Compound & System & Theory & Remark & log10 of the reactive sticking coefficient at 300 °C, neglecting site blocking by the layer \\
\hline
reaction Ru(acac)2(CO)2* → Ru(CH3C(O)CHC(CH2)O)(acac)(CO)2* + H* on Ru(10-15) precovered with 1.2 acac per nm² & 1.69 nm² cell, acac: acetylacetonate & harmonic transition-state theory on RPBE//rev-vdW-DF2 & any barrier to entering the layer is left out; may be too fast, as any rise to the separated fragments isn't counted & -26.2 \\